Formula & Functional & d(In-C) for the reacting bond of reactant 1 [Å] & Mayer bond order in reactant 1 of the In–C bond involved in the reaction & Hirshfeld charge q_In in reactant 1 [e] & H–O bond length (reacting bond, second reactant) [Å] & Mayer bond order in reactant 2 of the H–O bond involved in the reaction \\
\hline
protolysis reaction In(CH$_{3}$)$_{3}$(g) + CH$_{3}$C(O)OH(g) → In(CH$_{3}$C(O)O)(CH$_{3}$)$_{2}$(g) + CH$_{4}$(g) & ωB97X-D3(BJ) & 2.15 & 1.03 & 0.60 & 0.97 & 0.95 \\